crystal  symmetry  theory  result
Rb3NaHg2H8  #164  r²SCAN  in-plane electron effective mass m*ab 0.33 m_e; c-axis electron effective mass 2.8 m_e
Tl2Hg3Se4  #15  r2SCAN+rVV10  effective electron mass at 17° to the a* axis 0.19 m_e; electron effective mass perpendicular to that direction 0.25 m_e